* diamond-cubic germanium [Fd3̄m, #227], F-vacancy pair (Fᵢ–V(Ge)), at the measured lattice, charge 0, spin 1/2, about Cs symmetry, nucleus: Ge with 4 Ge at 2.45 Å, 4.0 Å from the atom with the most spin: HSE06 (remark: sensitive to the k-mesh; rough, as it's sensitive to the k-mesh; the isotropic part lacks core polarization) ⁷³Ge A-tensor principal component with the smallest absolute value -16.4 MHz, germanium-73 hyperfine tensor eigenvalue with the middle absolute value -17.0 MHz, principal component of A(⁷³Ge) with the largest absolute value -23.8 MHz